DFT results

| Compound | Symmetry | Case | Theory | Remark | E_vac − EF [eV] |
|---|---|---|---|---|---|
| In2CuAgNi2 (11-20) | P3m1 | 8.7 Å film | r2SCAN | - | 4.4 |
| Cu3Ir (100) | P4/nmm | 5.4 Å film | r2SCAN | - | 4.7 |
| InZr4SiC2 (11-20) | P-6m2 | 5.0 Å film | HSE06 | - | 3.4 |
| ordered SnS0.2Se0.8 (100) | I4/mmm | 6.3 Å film | LDA | doubtful | 4.5 |
| Al3Ni3Co (010) | Imm2 | 8.8 Å film | PBEsol | - | 4.6 |
| ZnLa2Ca (110) | P4mm | 12.9 Å film | r2SCAN | - | 2.8 |
| Zr3Fe2Si4 | - | (010) thin film, about 8 Å thick (on the ordered crystal's own axes), with Mn for the outermost Fe | r2SCAN | doubtful | 4.3 |
| Co2RhSc3Ge3 (010) | Amm2 | 16.6 Å film | r2SCAN+rVV10 | - | 3.8 |
| Co3Mo (100) | Pmmn | 8.0 Å film | r2SCAN+rVV10 | doubtful | 5.0 |
| Zn2ZrMg | - | (110) thin film, about 12 Å thick | SOGGA | - | 4.3 |
| MgRh2Zn2 | - | (100) film, about 14 Å thick (on the ordered crystal's own axes), with In for the outermost Zn | r2SCAN | - | 4.1 |
| LaYFe2CGe2 | Cm | (010) surface, 8.0 Å film | PBEsol | - | 3.9 |